[RPBE on r²SCAN geometries] trigonal ditantalum carbide in No. 164, Sb atom occupying a Ta lattice site (Sb_Ta), chemical-potential range limited by precipitation of the pure elements or by vacancies forming spontaneously, without other compounds as competing phases (remark: not checked against measurements): heat of solution of bulk antimony at the Ta-rich limit = 4.01 eV, heat of solution of bulk antimony at the C-rich limit = 3.01 eV
[RPBE on r²SCAN geometries] cubic gold dialuminide in No. 225, Sn atom occupying an Au lattice site (Sn_Au), chemical-potential range limited by precipitation of the pure elements or by vacancies forming spontaneously, without other compounds as competing phases (remark: not checked against measurements): heat of solution of bulk tin at the Au-rich limit = 2.14 eV, heat of solution of bulk tin at the Al-rich limit = 0.88 eV